First-principles data

With r2SCAN meta-GGA, we obtain for the sessile Lomer edge dislocation in germanium in Fd-3m, no. 227 (Burgers vector 1/2⟨110⟩, line along ⟨110⟩, glide plane (001), core structure: 5/7 ring, dipole array with cores 20 Å apart) (remark: not checked against measurements; the cell has little or no gap, so it may not be converged; the crystal between the cell's cores is strongly sheared) a length of the most compressed or shortest Ge-Ge bond at the core of 2.37 Å and a max. Ge-Ge bond length (dislocation core) of 2.69 Å.